Calculated properties

crystal  space group  case  theory  remark  result
NbCoSe2  P-4m2  -  PBEsol+DMFT  -  largest lasting magnetic moment of any d shell in the paramagnetic regime 0.457 μB; largest equal-time local magnetic moment of any d shell 1.707 μB; quasiparticle mass enhancement 1/Z 1.576
InCuFe2Se4  I-42m, no. 121  -  PBEsol+DMFT  -  largest lasting magnetic moment of any d shell in the paramagnetic regime 3.002 μB; largest equal-time local magnetic moment of any d shell 3.113 μB
Y3CuSe6  P-1, no. 2  -  PBEsol+DMFT  -  largest lasting magnetic moment of any d shell in the paramagnetic regime 0.021 μB; largest equal-time local magnetic moment of any d shell 0.501 μB; quasiparticle mass enhancement 1/Z 1.004
MgMnSi  P4/nmm, no. 129  -1.2% uniaxial strain along [001]  PBEsol+DMFT  -  largest lasting magnetic moment of any d shell in the paramagnetic regime 1.719 μB; largest equal-time local magnetic moment of any d shell 2.465 μB
CaMnAl6  P4/mmm  -  PBEsol+DMFT  -  largest lasting magnetic moment of any d shell in the paramagnetic regime 2.318 μB; largest equal-time local magnetic moment of any d shell 2.713 μB
silver chromium thiophosphate  P2/c, no. 13  +2.4% uniaxial strain along [001]  PBEsol+DMFT  not the ground state  largest lasting magnetic moment of any d shell in the paramagnetic regime 3.166 μB; largest equal-time local magnetic moment of any d shell 3.370 μB
2H-CuAlO2  P63/mmc  +6.75% shear strain between [1-100] and [0001]  PBEsol+DMFT  -  largest lasting magnetic moment of any d shell in the paramagnetic regime 0.005 μB; largest equal-time local magnetic moment of any d shell 0.360 μB
Cr3Al4  I4/mmm, no. 139  -  PBEsol+DMFT  -  largest lasting magnetic moment of any d shell in the paramagnetic regime 1.852 μB; largest equal-time local magnetic moment of any d shell 2.588 μB
O1-NiO2  P-3m1  -  PBEsol+DMFT  -  largest lasting magnetic moment of any d shell in the paramagnetic regime 0.041 μB; largest equal-time local magnetic moment of any d shell 1.191 μB
TiMnIrPt  Pmmm, no. 47  -  PBEsol+DMFT  -  largest lasting magnetic moment of any d shell in the paramagnetic regime 2.908 μB; largest equal-time local magnetic moment of any d shell 3.241 μB
La2NiLiSi4  Amm2, no. 38  -  PBEsol+DMFT  -  largest lasting magnetic moment of any d shell in the paramagnetic regime 0.018 μB; largest equal-time local magnetic moment of any d shell 0.981 μB; quasiparticle mass enhancement 1/Z 1.054
Ti2Zr2O  P4/mmm, no. 123  on the lattice of Hf2Zr2O  PBEsol+DMFT  -  largest lasting magnetic moment of any d shell in the paramagnetic regime 0.322 μB; largest equal-time local magnetic moment of any d shell 1.689 μB; quasiparticle mass enhancement 1/Z 1.232
CaRhO6Br  P312, no. 149  -2.4% biaxial strain in the (0001) plane  PBEsol+DMFT  -  largest lasting magnetic moment of any d shell in the paramagnetic regime 0.041 μB; largest equal-time local magnetic moment of any d shell 1.105 μB
Ru4FeAl3  P4/mmm  -0.75% uniaxial strain along [001]  PBEsol+DMFT  -  largest lasting magnetic moment of any d shell in the paramagnetic regime 2.296 μB; largest equal-time local magnetic moment of any d shell 2.616 μB; quasiparticle mass enhancement 1/Z 1.621
Sc2CoVO6  R3, no. 146  -  PBEsol+DMFT  -  largest lasting magnetic moment of any d shell in the paramagnetic regime 2.835 μB; largest equal-time local magnetic moment of any d shell 2.871 μB
Ti4Mo3  Cm  at 10 GPa  PBEsol+DMFT  -  largest lasting magnetic moment of any d shell in the paramagnetic regime 0.165 μB; largest equal-time local magnetic moment of any d shell 1.745 μB; quasiparticle mass enhancement 1/Z 1.148
MoNi2Si2  I4/mmm, no. 139  -  PBEsol+DMFT  -  largest lasting magnetic moment of any d shell in the paramagnetic regime 0.140 μB; largest equal-time local magnetic moment of any d shell 1.738 μB; quasiparticle mass enhancement 1/Z 1.170
mercury chromite  I4_1/amd, no. 141  -  PBEsol+DMFT  -  largest lasting magnetic moment of any d shell in the paramagnetic regime 2.933 μB; largest equal-time local magnetic moment of any d shell 3.069 μB
CsRbCu2F6  I422, no. 97  at 4 GPa  PBEsol+DMFT  -  largest lasting magnetic moment of any d shell in the paramagnetic regime 0.959 μB; largest equal-time local magnetic moment of any d shell 0.981 μB
VBAsO  P4/nmm, no. 129  -  PBEsol+DMFT  -  largest lasting magnetic moment of any d shell in the paramagnetic regime 2.571 μB; largest equal-time local magnetic moment of any d shell 2.747 μB
FeB  P-6m2  +1.5% uniaxial strain along [1-100]  PBEsol+DMFT  -  largest lasting magnetic moment of any d shell in the paramagnetic regime 0.187 μB; largest equal-time local magnetic moment of any d shell 1.643 μB; quasiparticle mass enhancement 1/Z 1.395
TaCoAl5  P4/mmm, no. 123  -  PBEsol+DMFT  -  largest lasting magnetic moment of any d shell in the paramagnetic regime 0.009 μB; largest equal-time local magnetic moment of any d shell 1.287 μB; quasiparticle mass enhancement 1/Z 1.050
Ta2Ru  C2/m, no. 12  -  PBEsol+DMFT  -  largest lasting magnetic moment of any d shell in the paramagnetic regime 0.093 μB; largest equal-time local magnetic moment of any d shell 1.522 μB; quasiparticle mass enhancement 1/Z 1.062
BaCaCu4O6  Pmm2, no. 25  -  PBEsol+DMFT  -  largest lasting magnetic moment of any d shell in the paramagnetic regime 0.350 μB; largest equal-time local magnetic moment of any d shell 0.917 μB; quasiparticle mass enhancement 1/Z 1.909
V4ZnC2As  P-6m2, no. 187  -  PBEsol+DMFT  -  largest lasting magnetic moment of any d shell in the paramagnetic regime 0.158 μB; largest equal-time local magnetic moment of any d shell 1.813 μB; quasiparticle mass enhancement 1/Z 1.220
La2PdCdSb2O2  P-4m2, no. 115  -  PBEsol+DMFT  -  largest lasting magnetic moment of any d shell in the paramagnetic regime 0.017 μB; largest equal-time local magnetic moment of any d shell 0.641 μB; quasiparticle mass enhancement 1/Z 1.012
Zr2NbSi2  P4/mbm, no. 127  -  PBEsol+DMFT  -  largest lasting magnetic moment of any d shell in the paramagnetic regime 0.110 μB; largest equal-time local magnetic moment of any d shell 1.743 μB; quasiparticle mass enhancement 1/Z 1.053
TiRuSb2O8  Amm2  on the lattice of TiRuBi2O8  PBEsol+DMFT  -  largest lasting magnetic moment of any d shell in the paramagnetic regime 0.413 μB; largest equal-time local magnetic moment of any d shell 1.728 μB; quasiparticle mass enhancement 1/Z 1.229
LuMn6Se8  Fm-3m, no. 225  -  PBEsol+DMFT  not the ground state  largest lasting magnetic moment of any d shell in the paramagnetic regime 4.253 μB; largest equal-time local magnetic moment of any d shell 4.318 μB
Sc2Mn3Ga  R-3m, no. 166  at 5 GPa  PBEsol+DMFT  -  largest lasting magnetic moment of any d shell in the paramagnetic regime 0.584 μB; largest equal-time local magnetic moment of any d shell 2.120 μB; quasiparticle mass enhancement 1/Z 1.456
Li2MoTe4  I-42m, no. 121  at 2 GPa  PBEsol+DMFT  -  largest lasting magnetic moment of any d shell in the paramagnetic regime 0.083 μB; largest equal-time local magnetic moment of any d shell 1.780 μB
dicobalt boride  I4/mcm, no. 140  +1.2% biaxial strain in the (001) plane  PBEsol+DMFT  -  largest lasting magnetic moment of any d shell in the paramagnetic regime 0.442 μB; largest equal-time local magnetic moment of any d shell 1.489 μB; quasiparticle mass enhancement 1/Z 1.761